loss of one O atom from adsorbed MoO₂Cl₂ to the Mo(321) surface, leaving MoOCl₂* and O*, at a hydrogen precoverage of 10.8 atoms per nm², 1.11 nm² cell / r2SCAN+rVV10//rev-vdW-DF2 (remark: the same calculation in rev-vdW-DF2 missed its lab check on clean surfaces' barriers; the layer rearranges into a higher form than its reference, and a lower one may exist) / transition-state energy relative to the gas-phase reactant: -4.53 eV / change in apparent activation energy relative to the clean surface, both measured from the gas phase: 2.04 eV
splitting of surface-bound Si₂Cl₆ into adsorbed SiCl₂SiCl₃ and one chlorine adatom on the silicon-terminated (112) face of tetragonal MoSi₂ precovered with 9.7 oxygen atoms per square nanometer, 1.24 nm² cell / r2SCAN+rVV10//rev-vdW-DF2 (remark: the same calculation in rev-vdW-DF2 missed its lab check on clean surfaces' barriers; the layer has a lower arrangement that the search missed; the surface itself rearranges; counts from the reactant's rearranged layer; the search may have missed a lower arrangement of the layer; may include a further rebuilding of the surface; the barrier may be too low, as DFT didn't follow the whole path) / transition-state energy relative to the gas-phase reactant: 0.50 eV
bond scission in SiF₂* yielding SiF* + F* on TiSi₂(111) (Strukturbericht C54, Si-terminated, 17.6 preadsorbed Si* per nm²), 1.36 nm² cell / RPBE//rev-vdW-DF2 (remark: the layer has a lower arrangement that the search missed; the barrier may be far too high, as the path may not begin at the reactant's lowest pose; the surface itself rearranges; the layer rearranges into a lower form than its reference; the search may have missed a lower arrangement of the layer) / transition-state energy relative to the gas-phase reactant: -0.43 eV / change in apparent activation energy relative to the clean surface, both measured from the gas phase: -0.30 eV
loss of one H atom from adsorbed Si₂H₆ to the Rh(111) surface, leaving SiH₃SiH₂* and H*, at a chlorine precoverage of 4.0 atoms per nm², 1.01 nm² cell / RPBE//rev-vdW-DF2 (remark: any barrier to entering the layer is left out; the saddle is mainly another motion than the bond's breaking) / transition-state energy relative to the gas-phase reactant: 0.36 eV